Cu2Sn2Sr (C2/m, no. 12), +1% uniaxial strain along [001] / r2SCAN meta-GGA / density of states within about 0.2 eV of the Fermi level 0.372 states/eV per atom / energy relative to the unstrained cell 0.595 meV/atom / uniaxial stress, positive in tension 1.001 GPa
CaZnHgF6 (Imm2) / DFT (PBEsol) / formation energy -2.49 eV per atom
AgSSeY (P3m1, no. 156) / r2SCAN meta-GGA / lattice constant a 4.104 Å / lattice constant c 20.40 Å / density 5.154 g/cm³ / mean distance to the nearest neighbour 2.634 Å / shortest distance from Se to its first shell of neighbours 2.567 Å / longest distance from Se to its first shell of neighbours 2.902 Å
CsCl-type AgY / DFT (PBEsol) / Poisson's ratio (Hill average) 0.327 / longitudinal speed of sound in a polycrystal 4.026 km/s / transverse speed of sound in a polycrystal 2.042 km/s / elastic Debye temperature 239.8 K
MgIr3 (Imm2), at 6 GPa / PET-OMat-S (machine-learned potential) (remark: without LO-TO splitting) / highest zone-center phonon 354 cm⁻¹
TaMoCuPt (Pmmm), on the lattice of TaMoIrPt / DFT-LDA / density of states within about 0.2 eV of the Fermi level 0.858 states/eV per atom / mean Fermi velocity 3.958 10⁵ m/s
TaV5 (P-3m1) / r2SCAN+SOC / volume 14.1 Å³ per atom
Be2CdHgTe4 (I-4, no. 82) / PBEsol+SOC / volume 27.3 Å³ per atom
Al2SeSn (I-42d, no. 122), +1% biaxial strain in the (110) plane / TM / energy relative to the unstrained cell 1.391 meV/atom / mean in-plane stress, positive in tension 1.038 GPa
AlCrF6 (R-3, no. 148) / AK13 / largest spin moment on one atom 2.904 μB
paramontroseite VO2 (Pnma) / DFT-LDA / density of states within about 0.4 eV of the Fermi level 0.612 states/eV per atom / spin polarisation near the Fermi level 64.21 % / largest spin moment on one atom 0.974 μB
In4Se3S (R3m), +1% biaxial strain in the (0001) plane / optB86b-vdW / theoretical band gap 0.28 eV